When calcite-type vanadium borate is calculated with PBEsol with ACBN0's U's, the average ACBN0 Hubbard U on the p orbitals of the most electronegative anion is 8.5 eV. When wurtzite ZnO (space group P63mc) is calculated with PBEsol with ACBN0's U's, the average ACBN0 Hubbard U on the p orbitals of the most electronegative anion is 6.1 eV. When Mn₄OF₆ (space group P4₂/nmc) is calculated with PBEsol with ACBN0's U's, the average ACBN0 Hubbard U on the p orbitals of the most electronegative anion is 10.40 eV. We ran PBEsol with ACBN0's U's on nickel selenate (space group Cmcm) and found that its average ACBN0 Hubbard U on the p orbitals of the most electronegative anion is 6.0 eV. When wurtzite-derived orthorhombic zinc tin nitride (space group Pna2₁) is calculated with PBEsol with ACBN0's U's, the average ACBN0 Hubbard U on the p orbitals of the most electronegative anion is 5.1 eV. We ran PBEsol with ACBN0's U's on wolframite indium tantalate and found that its average ACBN0 Hubbard U on the p orbitals of the most electronegative anion is 8.4 eV. When Ni₂Mn₃O₈ (space group C2/m) is calculated with PBEsol with ACBN0's U's, the average ACBN0 Hubbard U on the p orbitals of the most electronegative anion is 5.5 eV. We ran PBEsol with ACBN0's U's on wolframite-type magnesium tungsten oxide and found that its average ACBN0 Hubbard U on the p orbitals of the most electronegative anion is 8.6 eV.